Calculated properties

- ScAg/α-Ga2O3(0001) contact: r²SCAN interface energy -5.73 J/m²
- molybdenum(110) on top of zinc monoarsenide (010): r2SCAN+rVV10 shortest distance across 2.57 Å, interface dipole 0.14 eV
- MgCu2/4H-SiC(000-1) contact: r²SCAN interface energy 1.57 J/m²
- ZrZn on ZnO(10-10): r²SCAN interface energy -1.64 J/m²
- c-BN(110) on top of gold(110): r2SCAN+rVV10 (remark: an idealized interface; this method failed its lab check) inverse interface capacitance with frozen ions -0.4 m²/F, added equivalent oxide thickness with frozen ions -0.1 Å
- Pnma PtSi(011) on P63/mmc Ti3Al(10-10): r2SCAN+rVV10 work of separation 3.53 J/m², shortest distance across 2.36 Å, contact potential 1.48 eV
- P4/nmm LaOF(001) on Im-3m Fe(100): r2SCAN+rVV10 (remark: this method missed its lab check) static permittivity of the film's bulk crystal along the normal 10.7, electronic permittivity of the film's bulk crystal along the normal 3.15
- R-3m YOF(0001) on P4/nmm BiOBr(001): r2SCAN+rVV10 with HSE06 band edges valence offset (film less substrate) 0.54 eV
- silver/β-Ga2O3(001) contact: r2SCAN with HSE06 band edges (remark: this method failed its lab check) electron barrier 1.18 eV, hole barrier 3.01 eV
- Mo3Sr on amorphous HfSiO4: r²SCAN (remark: a learned potential made the glass) work function of the parted electrode 2.511 eV, unrelaxed work of separation 2.142 J/m²
- a-Ge0.9Ga0.1O1.95 in contact with 4H-SiC: dielectric-dependent PBE0 (remark: a learned potential made the glass) calculated insulator gap 6.627 eV
- a-Al0.5Ta0.5O1.22N0.52 in contact with 4H-SiC: r²SCAN (remark: a learned potential made the glass) insulator density 5.916 g/cm³, insulator's optical permittivity 4.108
- YSi on Si(110), with segregated In: r²SCAN interface energy 0.93 J/m²
- CaSi2 on 4H-SiC(0001): r2SCAN with HSE06 band edges (remark: this method failed its lab check) electron barrier 1.09 eV, hole barrier 2.05 eV
- VAu2/cadmium sulfide (10-10) contact: r2SCAN with HSE06 band edges (remark: this method failed its lab check) electron barrier 0.34 eV, hole barrier 1.83 eV
- KTbS2(10-14) covered by tantalum nitride (10-10) (P-6m2): r2SCAN+rVV10 with HSE06 band edges (remark: this method failed a lab check: a barrier's change between two metals on one substrate; 4f levels left out) electron barrier 1.38 eV, hole barrier 1.76 eV